Calculated properties

crystal; case; functional; remark; result
gas-phase LaBr2 fragmenting into LaBr and atomic bromine; -; CCSD(T)//ωB97X-D3(BJ); "not checked against measurements; a ground state's spin is unsure"; 0 K bond dissociation energy 4.48 eV
ZB GaAs; Ga-site Gd (Gd_Ga), neutral; PBEsol; from a small supercell, whose images affect the defect strongly; "separation between the gadolinium atom and each of its 4 nearest arsenic atoms 2.72 Å; k_stretch(Gd–As) for the 4 nearest As atoms 7.4 eV/Å²"
dissociation of adsorbed CH3C(CH3)NH into adsorbed CH3C(CH3)N and H on the N/Ti-terminated TiN(100) surface; -; RPBE//rev-vdW-DF2; -; "energy barrier for the surface reaction from the adsorbed initial state 1.05 eV; ETS relative to the gas-phase reactant 0.78 eV"
a shorted capacitor of wurtzite Al0.67Sc0.33N (0001) between N-ended ZrN(111) electrodes; 8 cation planes thick, ordered alloy with zigzag chains of the rarer cation, rock-salt ZrN strained to fit the film, abrupt single-domain model; PBEsol in Quantum ESPRESSO on r²SCAN+rVV10 geometries; "the same calculation in HSE06 missed its lab check; an electrode reconstructed"; "Schottky barrier for electrons ΦBn (P away from the contact) 1.77 eV; EC − EF at the interface that the polarisation points towards 1.08 eV; depth of the valence-band maximum below the electrode Fermi level (P away from the interface) 0.88 eV; hole barrier Φh at the interface with positive bound polarization charge 1.58 eV"